Simulation summary

We ran DFT-r2SCAN on La$_{2}$Lu$_{2}$Ge$_{2}$O in I4/mmm and found that its formation energy is -1.59 eV/atom.
We ran DFT-HSE06 on BaSSeSr2Te in P1 (superlattice with 1/1 periodicity) and found that its formation energy is -2.15 eV/atom.
When Ba$_{2}$Au$_{2}$GaSn in P2$_{1}$/c (superlattice with 2/2 periodicity) is calculated with DFT-PBEsol, the DOS near E$_{F}$ (about ±0.4 eV) is 0.596 states/eV per atom.
We ran r2SCAN-L on Mg$_{4}$CoCu$_{3}$ in P4/mmm and found that its DOS near E$_{F}$ (about ±0.4 eV) is 0.362 states/eV per atom, its degree of spin polarisation around E$_{F}$ is -7.74 % and its largest on-site spin moment is 1.314 μ_B.